DFT results

TiTaN2 [I4_1/amd], Si substituting for Ta, an ordered alloy
functional: r2SCAN
remark: not checked against measurements
defect formation energy of dissolved Si, chemical potentials fixed by bulk Si and bulk Ta: 2.08 eV

NbAl3 [I4/mmm], K substituting for Nb
functional: RPBE on r2SCAN geometries
remark: not checked against measurements
defect formation energy of dissolved K, chemical potentials fixed by bulk K and bulk Nb: 5.47 eV

TaN [P-62m], Sn substituting for Ta, the lowest of the inequivalent sites, rich limits set by the pure elements or spontaneous vacancies, ignoring other compounds
functional: RPBE on r2SCAN geometries
remark: not checked against measurements; may not be converged with the cell's size
defect formation energy of dissolved Sn, Ta-rich chemical potentials, bulk Sn reference: 3.87 eV
defect formation energy of dissolved Sn, N-rich chemical potentials, bulk Sn reference: 1.91 eV

HfN [Fm-3m], V_N–Br complex, Br next to 6 Hf and 12 N, including the vacancy's formation, Br taken from HBr with release of H2, removed N referred to the pure element
functional: r2SCAN
remark: not checked against measurements
E_sol (no ZPE): 8.23 eV
heat of solution with zero-point correction: 8.25 eV

interstitial Ni in amorphous Nb2O5, charge +3, Fermi level at mid-gap, mean over cells' lowest sites
functional: r2SCAN+rVV10 on r2SCAN geometries
remark: not checked against measurements; a learned potential made the glass
solution energy referenced to bulk Ni: -1.07 eV
insertion energy relative to an isolated Ni atom: -5.91 eV

an extra Ir atom in amorphous SiOₓ with x = 1.75, charge 0, mean over cells' lowest sites
functional: DD-PBE0 on r2SCAN geometries
remark: not checked against measurements; the glass is a bond-switching model
insertion energy relative to an isolated Ir atom: -3.15 eV

NbSi2 [P6_222], P interstitial, most stable site, P next to 4 Si and 4 Nb, P taken from P2 gas
functional: r2SCAN+rVV10 on rescaled r2SCAN geometries
remark: not checked against measurements
E_sol (no ZPE): 1.88 eV
E_sol incl. r2SCAN ZPE: 1.92 eV

interstitial Ir in amorphous Y2Si2O7, charge +2, Fermi level at mid-gap, mean over cells' lowest sites
functional: r2SCAN
remark: not checked against measurements; a learned potential made the glass; the glass settled further in some cells
solution energy referenced to bulk Ir: 4.03 eV
insertion energy relative to an isolated Ir atom: -3.07 eV

NbC [Fm-3m], Na substituting for Nb, rich limits set by the pure elements or spontaneous vacancies, ignoring other compounds
functional: optB86b-vdW on r2SCAN geometries
remark: not checked against measurements
defect formation energy of dissolved Na, Nb-rich chemical potentials, bulk Na reference: 2.57 eV
defect formation energy of dissolved Na, C-rich chemical potentials, bulk Na reference: 2.45 eV

RuAl [Pm-3m], K substituting for Ru
functional: PBEsol on r2SCAN geometries
remark: not checked against measurements; may not be converged with the cell's size
defect formation energy of dissolved K, chemical potentials fixed by bulk K and bulk Ru: 5.43 eV

interstitial Ga in amorphous TaB2, relaxed from the largest voids, mean over sites
functional: PBEsol on r2SCAN geometries
remark: not checked against measurements; a learned potential made the glass; an estimate, as the glass settled further at some sites
solution energy referenced to bulk Ga: 1.16 eV

TaC [Fm-3m], vanadium substituting for Ta
functional: RPBE on r2SCAN geometries
remark: not checked against measurements
defect formation energy of dissolved V, chemical potentials fixed by bulk V and bulk Ta: 0.48 eV

ZrB2 [P6/mmm], Cd interstitial
functional: PBEsol on r2SCAN geometries
remark: not checked against measurements; may not be converged with the cell's size; it pushes an atom of B off its site
solution energy of Cd relative to bulk Cd: 10.80 eV

V2N [P-31m], Ti substituting for vanadium, rich limits set by the pure elements or spontaneous vacancies, ignoring other compounds
functional: optB86b-vdW on r2SCAN geometries
remark: not checked against measurements
defect formation energy of dissolved Ti, V-rich chemical potentials, bulk Ti reference: -0.56 eV
defect formation energy of dissolved Ti, N-rich chemical potentials, bulk Ti reference: -2.20 eV

interstitial Sn atom in Si-rich hydrogenated amorphous silicon nitride (a-SiN:H) containing 13 at.% H, charge 0, mean over cells' lowest sites
functional: r2SCAN+rVV10 on r2SCAN geometries
remark: not checked against measurements; the glass is a bond-switching model
solution energy referenced to bulk Sn: 1.31 eV
insertion energy relative to an isolated Sn atom: -2.08 eV

ZrSi2 [Cmcm], F interstitial, most stable site, F next to 1 Si and 1 Zr, F taken from F2 gas
functional: PBEsol on rescaled r2SCAN geometries
remark: not checked against measurements
E_sol (no ZPE): -0.45 eV
E_sol incl. r2SCAN ZPE: -0.42 eV

LaAlO3 with an amorphous structure, one Kr atom, at one cell's lowest site, centred 2.11 Å from the nearest atom of the undisturbed glass, closest contact Kr to O 2.89 Å
functional: rev-vdW-DF2 on r2SCAN+rVV10 geometries
remark: not checked against measurements; a learned potential made the glass; bonds of the glass change; counted from a lower form of the glass
solution energy E_sol (gas-phase reference, negative = bound): 0.97 eV

an extra Ru atom in amorphous Sc2O3, charge -1, Fermi level at mid-gap, mean over cells' lowest sites
functional: r2SCAN+rVV10 on r2SCAN geometries
remark: not checked against measurements; a learned potential made the glass
solution energy referenced to bulk Ru: 4.56 eV
insertion energy relative to an isolated Ru atom: -2.11 eV

TiSi [Pnma], Nb on Ti's site
functional: r2SCAN
remark: not checked against measurements
defect formation energy of dissolved Nb, chemical potentials fixed by bulk Nb and bulk Ti: 0.25 eV

As2Se3 with an amorphous structure, one NO molecule, at one cell's lowest site, centred 2.9 Å from the nearest atom of the undisturbed glass, closest contact N to Se 2.86 Å
functional: r2SCAN on r2SCAN+rVV10 geometries
remark: not checked against measurements; a learned potential made the glass; the search can miss sites where the gas takes an electron or reacts
solution energy E_sol (gas-phase reference, negative = bound): -0.10 eV

interstitial W in amorphous Si4O5N2, charge +3, Fermi level at mid-gap, mean over cells' lowest sites
functional: DD-PBE0 on r2SCAN geometries
remark: not checked against measurements; a learned potential made the glass
insertion energy relative to an isolated W atom: 0.16 eV

Ni3Al [Pm-3m], V_Ni–P complex, P next to 8 Ni and 4 Al, including the vacancy's formation, P taken from PH3 with release of H2, removed Ni referred to the pure element
functional: r2SCAN
remark: not checked against measurements; run without spin, though r2SCAN would give the crystal moments
E_sol (no ZPE): -1.07 eV
heat of solution with zero-point correction: -1.27 eV

silicon-rich a-SiN:H ([H] = 13 at.%, cell composition Si52N56H16), one triplet O2 molecule, at one cell's lowest site, centred 2.04 Å from the nearest atom of the undisturbed glass, closest contact O to H 2.13 Å
functional: PBE0-D3(BJ) on r2SCAN+rVV10 geometries
remark: not checked against measurements; the glass is a bond-switching model; the search can miss sites where the gas takes an electron or reacts
solution energy E_sol (gas-phase reference, negative = bound): 0.15 eV

Ta4N5 [I4/m], V_Ta–H complex, H next to 1 N, including the vacancy's formation, H taken from H2 gas, removed Ta referred to the pure element
functional: r2SCAN+rVV10 on rescaled r2SCAN geometries
remark: not checked against measurements
E_sol (no ZPE): 2.14 eV
E_sol incl. r2SCAN ZPE: 2.30 eV